At the HSE06 hybrid DFT level, the complex formed by indium-site tin and a native oxygen interstitial in c-indium oxide (charge 0, spin 1/2, on the In site with 6 O at a mean 2.19 Å, about C1 symmetry, nucleus: In with 6 O at 2.09 to 2.21 Å, 3.84 Å from the atom with the most spin) (remark: this charge is never the stable one) shows a quadrupole coupling eQVzz/h of ¹¹⁵In of 148 MHz, a field-gradient asymmetry η of 0.79, a net spin on the atom (in its Voronoi cell) of 0.002 electrons, a net s spin on the atom (in its PAW sphere) of -0.001 electrons and a net d spin on the atom (in its PAW sphere) of 0.003 electrons.